At the GGA-PBEsol level, V2Te3 [R-3] ((0001)-plane biaxial strain: +2%, cell clamped out of plane) shows a density of states within about 0.2 eV of the Fermi level of 1.028 states/eV per atom, a spin polarisation near the Fermi level of 92.95 % and a largest spin moment on one atom of 2.069 μB.
According to RPBE, Na2TeO3 [Pma2] (uniaxial [100] strain of -0.75%) (remark: doubtful: it includes the strain energy of another functional's geometry) has an energy relative to the unstrained cell of 2.722 meV/atom.